Ra2PbTeO6(110) (No. 225), 9.2 Å thick film; r²SCAN+rVV10; electron affinity (EA): 3.7 eV
TaTiNb2Zn12 (No. 139); r2SCAN; mean atomic volume: 15 Å^3/atom
BaLa2Cu (No. 164); PBEsol (remark: doubtful); cell parameter a: 4.113 Å; c-axis lattice parameter: 9.792 Å
Mg3Cd3S4Te2 (No. 6), neutral missing sulfur atom (V_S) (next to 3 Cd and 1 Mg), 24 atoms/cell; AM05; computed max. energy gap near E_F: 0.716 eV; computed ε(lowest unoccupied) − ε(highest occupied): 0.716 eV
Cd2ZnTe3(010) (No. 9), 20.2 Å thick film; HSE06; γ_surf: 0.2 J/m^2
Ba2RuInO6 (No. 225), chlorine at the oxygen position (Cl_O), sublattice concentration 1/18; SevenNet-0+D3(BJ) (machine-learned potential) (remark: not the ground state); substitution energy E_sub: 1.1 eV
Sc3N2 (No. 166), sulfur at the nitrogen position (S_N), sublattice concentration 1/14; PBEsol; N(E) within ~0.4 eV of E_F: 0.589 states/eV per atom
InGa3N2As2 (No. 6), neutral missing gallium atom (V_Ga) (site 1 of 3), 32 atoms/cell; PBEsol; N(E) within ~0.4 eV of E_F: 0.143 states/eV per atom
WFePt2(100) (No. 139), 3.8 Å thick film; vdW-DF-C09; N(E) within ~0.2 eV of E_F: 0.884 states/eV per atom; degree of spin polarisation around E_F: -14.37 %; maximum spin magnetic moment on a single atom: 2.671 μB
YAgAl4Ge2 (R-3m), Pb substituting for Ag, 1 in 4; LDA; N(E) within ~0.4 eV of E_F: 0.335 states/eV per atom
SrIr2In9 (No. 191), neutral missing iridium atom (V_Ir), 36 atoms/cell; r2SCAN; average outward displacement of the defect's nearest neighbors: -0.054 Å; largest host-atom relaxation distance: 0.272 Å
NbPt7 (No. 12), neutral niobium-on-platinum antisite defect (Nb_Pt) (next to 12 Pt), 32 atoms/cell; optB88-vdW; N(E) within ~0.4 eV of E_F: 0.725 states/eV per atom
HfSnS4 (No. 74); r2SCAN; average distance from Hf to its 6 nearest neighbors: 2.556 Å
Zn6Sb3AsO12 (No. 7); PBEsol; mean atomic volume: 16 Å^3/atom
RhPt2B (Pmmn), neutral Rh vacancy, 32-atom cell, from the pure elements; PET-MAD-S 1.6 (machine-learned potential); E_f: 0.9 eV
Hf3ZrIn4N8 (No. 107); PBEsol; computed bandgap energy: 0.0 eV
TaSn2 (Fddd), (010) surface, 9.8 Å film; HSE06; vacuum work function: 4.0 eV
In4SiGeS2Te4 (No. 38); PBEsol; mean atomic volume: 26 Å^3/atom
Nb6VPd (I4/mmm), (100) surface, 4.6 Å film; SG4; vacuum work function: 4.2 eV
SrMg6Sn2 (P4/mmm), Sb substituting for Sn, 1 in 8; LDA (remark: doubtful: it includes the strain energy of another functional's geometry); substitution energy E_sub: -0.3 eV
Ag6ZnGa (No. 123), germanium at the gallium position (Ge_Ga), sublattice concentration 1/4; PET-OMAD-S (machine-learned potential); substitution energy E_sub: 0.4 eV
Hg2Zn3Se3Te2(11-20) (No. 160), 8.5 Å thick film; r2SCAN; valence band maximum below the vacuum level: 5.6 eV
Pd2Au3In3 (P31m), neutral Au-on-Pd antisite, 24-atom cell, from the pure elements; optB88-vdW (remark: doubtful: it includes the strain energy of another functional's geometry); E_f: 1.0 eV
GaAl4P4As(100) (No. 44), 7.8 Å thick film; N12-SX; computed direct gap E_g,dir: 2.056 eV